DFT results

We ran DFT (PBEsol) on a (11-20)-oriented FeMnB surface [P63mc, #186] (no spin) and found that its surface energy σ is 3.58 J m-2.
We ran r2SCAN meta-GGA on a (0001)-oriented ZnNaP surface [P63/mmc, #194] (remark: may be polar) and found that its surface energy σ is 0.92 J m-2.